Calculated properties

NiTaO4 (110) (I4_1md) (7.0 Å slab) was studied in HSE06, where its highest spin moment of any atom equals 1.036 Bohr magnetons. CsRb2LaF6 (010) (C2/m) (10.5 Å slab) was studied in PBEsol, where its calculated electronic band gap equals 5.08 eV. Within HISS, CoCu3 (010) (C2/m) (7.4 Å slab) is found to have a mean density of states in a window of roughly ±0.2 eV centred on E_F of 0.269 states/eV per atom, a spin polarization ratio near the Fermi energy of -1.50 % and a highest spin moment of any atom of 1.977 Bohr magnetons. Within r²SCAN+D3(BJ)-ATM, Ba5Se4Te (100) (Immm) (9.4 Å slab) is found to have an ionisation energy of 4.14 eV. A neutral Zr-on-Ni antisite in ZrNi4Ga (F-43m) (24-atom cell) was studied in PBEsol, where its mean density of states in a window of roughly ±0.4 eV centred on E_F equals 0.706 states/eV per atom. Within PET-MAD-S 1.6 (machine-learned potential), Zr substituting for Hf in Hf2TaNbGe2 (Immm) (1 in 10) is found to have an energy of substitution of -0.25 eV. A (101) surface slab of PtIn2 (thickness ≈ 11 Å, Cd substituted for the outermost In) was studied in PBEsol, where its mean density of states in a window of roughly ±0.2 eV centred on E_F equals 0.495 states/eV per atom. Within SCAN+rVV10, the (001) surface of NbMoSi (Pnma) (8.0 Å film) is found to have a mean density of states in a window of roughly ±0.2 eV centred on E_F of 0.702 states/eV per atom. A neutral chlorine monovacancy in Rb2GeClBr3 (Immm) (35 atoms per supercell, pure elements as reference) was studied in SOGGA (remark: doubtful: it includes the strain energy of another functional's geometry), where its formation energy E_f equals 3.07 eV. Within PET-OMat-S+D3(BJ) (machine-learned potential), Bi2Sb2S2Te3Se (Cm) is found to have a ΔH_f of -0.24 eV per atom. Zinc-site indium (site 2 of 2) in ZnSbN (Cm) (site fraction 1/10) was studied in HSE06+D3(BJ) (remark: doubtful: the average over energy may be far from the value at the Fermi level itself, and can even change the other way), where its mean density of states in a window of roughly ±0.4 eV centred on E_F equals 0.131 states/eV per atom. The (10-10) surface of Ru4Pt (P63/mmc) (9.4 Å film) was studied in LDA (remark: doubtful: it includes the strain energy of another functional's geometry), where its specific surface energy equals 3.36 J m⁻².